At the HSE level, Ge5Te6 (space group C2/m) shows an average DOS within approximately ±0.4 eV of the Fermi level of 0.407 states/eV per atom. At the HSE12 level, In$_2$Al$_3$PAs$_4$(010) (space group Cm) (4.1 Å thin film) shows a calculated band-gap energy of 2.8 eV.